Calculated properties

crystal & space group & theory & total magnetic moment per atom [Bohr magnetons per atom] \\
\hline
TiBeCd$_{7}$Si$_{7}$As$_{12}$P$_{4}$ & P1 & B3LYP & 0.00 \\
Cs$_{2}$Y$_{2}$OF$_{6}$ & Immm & HSE06 & 0.00 \\
ZrIrAl & Pnma & r2SCAN & 0.00 \\
Fe$_{6}$Ga$_{2}$B & P-62m & r2SCAN & 1.67 \\
Ni$_{5}$Si$_{3}$ & P-1 & r2SCAN & 0.00 \\
Ti$_{2}$Fe$_{3}$Co$_{8}$Si$_{3}$ & P4/mmm & r2SCAN & 1.24 \\
Ti$_{2}$TaO$_{2}$N$_{3}$ & Cmcm & HSE06 & 0.00 \\
Li6MgTe4 & P42/nmc & optB86b-vdW & 0.00 \\